Computed values

| Formula | Space group | Case | Theory | Remark | Surface energy γ [J m⁻²] |
|---|---|---|---|---|---|
| Ir$_{2}$SnTe (10-11) surface | No. 187 | - | r2SCAN meta-GGA | - | 0.94 |
| CaPoO3 | Pnma | (001) surface | r2SCAN meta-GGA | - | 0.65 |
| Pt2Ga3 | P-3m1 | (01-13) surface | r2SCAN meta-GGA | - | 0.90 |
| Fe$_{4}$P$_{2}$Th (211) surface | No. 136 | - | r2SCAN meta-GGA | - | 1.52 |
| Au$_{8}$InPd$_{3}$ (20-21) surface | No. 156 | - | r2SCAN meta-GGA | - | 0.98 |
| Al$_{6}$CsN$_{4}$O$_{4}$Rb (010) surface | No. 21 | - | r2SCAN+rVV10 | may be polar | 2.27 |
| B$_{2}$HfN$_{2}$O$_{9}$Sn$_{3}$Ti$_{2}$ (10-15) surface | No. 149 | - | r2SCAN meta-GGA | - | 0.86 |
| AsIn$_{3}$Se$_{3}$ (100) surface | No. 25 | - | r2SCAN+rVV10 | - | 0.55 |
| FeSbO4 | I41md | (110) surface | r2SCAN meta-GGA | - | 1.26 |
| Os$_{2}$Re$_{2}$YZr (10-11) surface | No. 156 | - | r2SCAN meta-GGA | - | 2.51 |
| Cd2Sn2SbAs3 | C2 | (010) surface | r2SCAN+rVV10 | - | 0.68 |
| Mo$_{5}$N$_{6}$ (10-13) surface | No. 193 | - | r2SCAN meta-GGA | - | 2.02 |
| Ir$_{2}$Os (0001) surface | No. 151 | - | r2SCAN+rVV10 | - | 3.18 |
| As$_{4}$C$_{16}$Zr$_{19}$ (001) surface | No. 12 | - | r2SCAN meta-GGA | - | 1.88 |
| CaCuGe$_{3}$ (110) surface | No. 223 | - | r2SCAN meta-GGA | - | 0.41 |
| B$_{4}$Nb$_{3}$Re$_{2}$Ti (001) surface | No. 25 | - | r2SCAN meta-GGA | - | 3.07 |
| KSH | P21/m | (21-1) surface | r2SCAN meta-GGA | - | 0.19 |
| AsPtSb (101) surface | No. 62 | - | r2SCAN meta-GGA | - | 0.79 |
| GePd$_{2}$Si (111) surface | No. 26 | - | r2SCAN meta-GGA | - | 1.17 |
| Li$_{3}$NaSe$_{3}$TeTi (210) surface | No. 62 | - | r2SCAN+rVV10 | - | 0.38 |
| CdCu$_{16}$Se$_{32}$Si$_{8}$Sr$_{7}$ (121) surface | No. 5 | - | r2SCAN meta-GGA | - | 0.35 |
| BaIn$_{6}$Zn (112) surface | No. 123 | - | r2SCAN meta-GGA | - | 0.56 |
| Fe$_{2}$ScV (331) surface | No. 225 | - | r2SCAN meta-GGA | - | 1.76 |
| Tc$_{2}$TiV$_{2}$ (111) surface | No. 123 | - | r2SCAN meta-GGA | - | 3.02 |
| ZrAs2 | I4/mcm | (211) surface | r2SCAN meta-GGA | - | 1.26 |
| Ag$_{12}$Br$_{15}$Cu$_{4}$Te (110) surface | No. 217 | - | r2SCAN meta-GGA | - | 0.07 |
| OsPt$_{7}$Ru$_{8}$Sc$_{15}$V (10-17) surface | No. 160 | - | r2SCAN meta-GGA | - | 2.05 |
| Sr(NO$_{3}$)$_{2}$ (strontium nitrate) | No. 14 | (001) face | r2SCAN+rVV10 | - | 0.22 |
| Ag$_{23}$Br$_{8}$ClS$_{8}$ (110) surface | No. 6 | - | r2SCAN meta-GGA | perhaps lowered by a distortion | 0.22 |
| Zr3N | P6322 | (10-10) surface | DFT-LDA | - | 2.15 |
| HfSSe$_{3}$Ti (102) surface | No. 6 | - | r2SCAN meta-GGA | - | 0.25 |
| Ag$_{15}$B$_{8}$CuGa$_{8}$O$_{32}$ (011) surface | No. 5 | - | r2SCAN meta-GGA | - | 0.55 |